Computed values

Within r2SCAN, Er2(SeO3)3 [P-1] is found to have an electron effective mass of 1.90 m0.

Within r2SCAN+rVV10, the thallium samarium tin bromide TlSmSnBr$_6$ [No. 149] is found to have an electron effective mass of 2.30 m0.

Within r2SCAN+rVV10, CaPb2S3 [Immm] is found to have an electron effective mass of 0.33 m0.

Rb2Bi2PaS6 [C2/m] was studied in r2SCAN+rVV10, where its electron effective mass equals 1.30 m0.

Within r2SCAN+rVV10, CO$_3$Sn [No. 62] is found to have an electron effective mass of 1.60 m0.

C$_6$H$_{12}$MnN$_8$O$_4$ [No. 2] was studied in r2SCAN+rVV10, where its electron effective mass equals 1.90 m0.

the thallium manganese indium bromide TlMnInBr$_4$ [No. 11] was studied in r2SCAN+U+rVV10, where its electron effective mass equals 0.57 m0.

Within r2SCAN+rVV10, C13H5F5O2 [P21] is found to have an electron effective mass of 16.00 m0.